Calculated properties

We ran LAK on r²SCAN geometries on a Zn atom (bonded to 5 O; 2.47 Å from the defect) at interstitial H (charge -1; as a hydroxyl; nearest metals Zn at 2.4 Å, Zn at 2.4 Å, Zn at 2.5 Å, In at 2.7 Å and Ga at 2.8 Å) in am-InGaZnO4 (remark: such values missed their lab check; a learned potential made the glass; metals trap two of the electrons, and in HSE06 such forms are almost never as stable as charge +1; includes a lasting rearrangement of the glass) and found that its ⁶⁷Zn NMR quadrupolar coupling parameter C_Q is 22.8 MHz.